Calculated properties

We ran PBEsol on Ba2Cd4InSi3 [P-4m2] and found that its cell volume per atom is 24.2 Å³ per atom. We ran PBEsol+DMFT on the Fe-Al compound Fe5Al6 [No. 71] (+1% equibiaxial strain in (010)) and found that its largest lasting magnetic moment of any d shell in the paramagnetic regime is 1.587 Bohr magnetons, its largest instantaneous d-electron local moment is 2.111 Bohr magnetons and its mass enhancement m*/m is 2.636. We ran PBEsol on zinc lead tin telluride (ZnPb2SnTe4) [No. 10] and found that its formation enthalpy is -0.26 eV/atom. When the Sc-Ti-Rh-In compound Sc3Ti3Rh4In6 [No. 38] is calculated with GAM, the cell volume per atom is 19.3 Å³ per atom. When KAgO2 [Pmmm] (-1% biaxial strain in the (001) plane) is calculated with AM05, the cell volume per atom is 16.1 Å³ per atom. We ran PBEsol on lead mercury sulfide (Pb5HgS6) [No. 12] (+0.8% equibiaxial strain in (001)) and found that its directionally averaged hole effective mass (harmonic mean) is 0.301 m_0, its strain energy is 0.632 meV/atom and its average of the two in-plane principal stresses (tension taken as positive) is 0.570 GPa. When Cu4In3Sn3Sb2 [R3m] is calculated with HSE06, the calculated band gap E_g is 0.00 eV. We ran HSE06 on Sn2CdO2Cl2 [No. 12] and found that its calculated E_g^dir is 3.091 eV. When the Mn-Co-Ni compound Mn3Co3Ni2 [No. 71] (+3% biaxial strain parallel to (100), zero out-of-plane strain) is calculated with PET-OMat-S (machine-learned potential), the strain energy is 20.16 meV/atom and the average of the two in-plane principal stresses (tension taken as positive) is 8.598 GPa. When ordered BiSe0.2S0.8 [No. 71] is calculated with PBEsol (remark: without LO-TO splitting), the highest Γ-point phonon frequency is 218 cm⁻¹. We ran RPA@PBEsol on the Ti-Mn compound TiMn [No. 129] (remark: doubtful: it includes the strain energy of another functional's geometry) and found that its formation enthalpy is -0.02 eV/atom. When YBO2Se [Cmc21] (+2.4% uniaxial strain along [010]) is calculated with SG4 (remark: doubtful), the directionally averaged hole effective mass (harmonic mean) is 0.663 m_0. We ran N12 on Ga3InP2Sb2 [No. 35] (uniaxial [100] strain of -1.5%) and found that its cell volume per atom is 25.1 Å³ per atom. When the Pd-Sn compound Pd2Sn3 [No. 164] (lattice parameters set to Pd2In3 values) is calculated with r²SCAN, the mean NN distance is 2.721 angstrom and the avg. 1NN shell distance (Sn site) is 2.972 angstrom. We ran PET-OMat-S (machine-learned potential) on silver zinc aluminum telluride (Ag2ZnAlTe4) [No. 40] and found that its Voigt–Reuss–Hill shear modulus is 10.28 GPa, its aggregate Young's modulus Y (VRH) is 28.42 GPa, its highest Gamma-point phonon wavenumber of the calculated cell is 296.3 cm⁻¹, its energy relative to the I-4 ordering is 13.32 meV/atom, its VRH Poisson's ratio is 0.382 and its longitudinal sound speed in the polycrystalline material is 3.145 km s⁻¹. When the W-Mo compound W4Mo3 [No. 166] (-2.4% equibiaxial strain in (0001)) is calculated with HSE06, the calculated band gap E_g is 0.00 eV. We ran PBEsol on monoclinic hafnium(IV) oxide [No. 14] (+1.5% shear deformation between [010] and [001]) (remark: doubtful) and found that its directionally averaged hole effective mass (harmonic mean) is 2.625 m_0. We ran r²SCAN on vanadium chromium boride (VCrB2) [No. 38] and found that its cell volume per atom is 8.6 Å³ per atom. When Al2In2NAs3 [No. 156] is calculated with SCAN, the DOS within ~0.2 eV of E_F is 0.082 states/eV per atom. When Ga2In4P5As [No. 156] (uniaxial [1-100] strain of +1.5%) is calculated with evGW0@r2SCAN, the calculated band gap E_g is 0.91 eV. We ran RS-DDH on Ga2BaB2O7 [No. 63] (-4.5% equibiaxial strain in (001)) and found that its calculated E_g^dir is 7.356 eV. We ran PBEsol on HgCdSSe [No. 156] (-0.8% equibiaxial strain in (0001)) (remark: without LO-TO splitting) and found that its highest Γ-point phonon frequency is 254 cm⁻¹. When the Nb-Ir compound Nb5Ir [No. 12] is calculated with PET-MAD-S 1.6 (machine-learned potential), the cell volume per atom is 17.4 Å³ per atom. When the Fe-Co-Ga compound Fe5Co6Ga [No. 65] (+0.75% shear deformation between [001] and [010]) is calculated with PBEsol, the DOS within ~0.4 eV of E_F is 0.768 states/eV per atom, the spin polarisation in the vicinity of the Fermi level is -57.53 %, the highest spin moment of any atom is 2.778 Bohr magnetons, the strain energy is 0.296 meV/atom and the shear stress component is 1.135 GPa. When C8H12O4 [P-1] (at 4 GPa) is calculated with rVV10, the calculated E_g^dir is 3.060 eV. When SnGeSTe [Pm] (+3% uniaxial strain along [010]) is calculated with PBEsol, the CBM effective mass is 0.22 m_0. We ran LDA on SnGeSe2 [Pm] and found that its calculated band gap E_g is 0.59 eV. When lanthanum indium sulfide (LaInS2) [No. 166] (under 0.5 GPa pressure) is calculated with TM, the CBM effective mass is 1.08 m_0. When NbWMoS6 [Cm] is calculated with rVV10, the minimum optical phonon frequency ω_min at the Γ point (imaginary modes negative) is 104.2 cm⁻¹. When the Cu-In-Sn compound Cu8In3Sn [No. 160] is calculated with PET-MAD-S 1.6 (machine-learned potential), the cell volume per atom is 14.8 Å³ per atom. We ran PBEsol on vanadium cobalt gallium telluride (V3CoGaTe8) [No. 160] (remark: doubtful: the cell's symmetry or starting geometry may have kept it from a lower structure) and found that its cell volume per atom is 24.1 Å³ per atom. We ran PBEsol on the Pd-Ni compound Pd2Ni [No. 139] (AFM, alternating (110) planes) and found that its density ρ is 11.34 g/cc and its mean NN distance is 2.562 angstrom.